Formula & System & Functional & Remark & (0/-) level relative to the valence band maximum [eV] & Pressure coefficient of the (0/-1) charge transition level with respect to the valence band edge [meV/GPa] & Pressure coefficient of the depth of the (0/-1) charge transition level below the conduction band edge [meV/GPa] \\
\hline
GaN (gallium nitride) & Be incorporated on the Ga sublattice paired with P incorporated on the N sublattice, energetically preferred configuration in each charge state & DD-r2SCAN & not checked against measurements & 1.41 & 6 & 32 \\